Simulation summary

| formula | symmetry | system | theory | remark | result |
|---|---|---|---|---|---|
| Mg2Ru2P | P4/mbm | (100) surface, 9.0 Å film | r2SCAN | - | average nearest-neighbor distance 2.415 Å; geometric slab thickness excluding atomic radii 7.998 Å; smallest interatomic separation 2.181 Å |
| lanthanum iron silicide LaFeSi₂ | Cmcm, no. 63 | (001) surface plane, 10.0 Å film | rVV10 | doubtful: it includes the strain energy of another functional's geometry | E_surf 1.60 J/m^2 |
| uranium iron boride UFe₃B₂ | P6/mmm, no. 191 | neutral vacant Fe site, 36-atom cell, from the pure elements | PBEsol | - | E_form 2.35 eV |
| LaNiBi intermetallic | P6₃/mmc, no. 194 | P-on-Bi substitution, 1 in 12 | rMS-RPBEl | - | electronic density of states near the Fermi level (within about 0.4 eV) 0.551 states/eV per atom |
| Rh₃In intermetallic | I4/mmm, no. 139 | (100) surface plane, 3.9 Å film | r2SCAN | - | average nearest-neighbor distance 2.633 Å; geometric slab thickness excluding atomic radii 2.778 Å; smallest interatomic separation 2.582 Å |
| Sc3As2S | C2/m | - | HSE06 | - | theoretical band-gap energy 0.00 eV |
| cesium gold arsenide Cs₅AuAs₂ | R3̄m, no. 166 | Ni-on-Au substitution, 1 in 4 | r2SCAN | - | a 6.241 Å; c 28.36 Å; ⟨d_NN⟩ (dopant site, 2-fold coordination) 2.291 Å; relative change in volume per atom -0.923 % |
| IrRh₂In₃ intermetallic | - | (010)-cut slab, about 13 Å thick ({110} on the underlying cubic axes) | PBEsol | - | electronic density of states near the Fermi level (within about 0.2 eV) 0.530 states/eV per atom |
| ScIrCoIn intermetallic | F4̄3m, no. 216 | (110) surface plane, 4.4 Å film | r2SCAN | - | average nearest-neighbor distance 2.555 Å; geometric slab thickness excluding atomic radii 2.833 Å; smallest interatomic separation 2.499 Å |
| K2CdGeSe4 | I-42m | (001) surface, 10.2 Å film | r2SCAN | - | ionization potential (IP) 5.46 eV |
| Ca₂YAu₃ intermetallic | C2/m, no. 12 | Hf-on-Y substitution, 1 in 4 | PBEsol | - | electronic density of states near the Fermi level (within about 0.4 eV) 0.572 states/eV per atom |
| lithium barium thorium sulfide Li₂Ba₂ThS₅ | C2/m, no. 12 | (100) surface plane, 12.0 Å film | PBEsol | - | ionization potential (IP) 4.85 eV |
| ScAg₂Zn intermetallic | P4mm, no. 99 | (110) surface plane, 4.7 Å film | r2SCAN | - | work function 3.87 eV |
| Zr₂ZnIn intermetallic | P4/mmm, no. 123 | (110) surface plane, 4.3 Å film | PBEsol | - | electronic density of states near the Fermi level (within about 0.2 eV) 1.801 states/eV per atom |
| strontium magnesium sulfide Sr₂MgS₃ | P3̄m1, no. 164 | neutral Cu at an interstitial site, 24-atom cell, from the pure elements | HSE06 | doubtful: it includes the strain energy of another functional's geometry | E_form 2.99 eV |
| La₂TeH₄ | R3̄m, no. 166 | - | MACE-MPA-0 (machine-learned potential) | - | polycrystalline shear modulus in the Voigt-Reuss-Hill approximation 39.16 GPa; Young's modulus (Voigt–Reuss–Hill average) 96.39 GPa; elastic stiffness constant C11 134.5 GPa; elastic stiffness constant C12 35.76 GPa; elastic stiffness constant C13 18.75 GPa; elastic stiffness constant C33 123.9 GPa |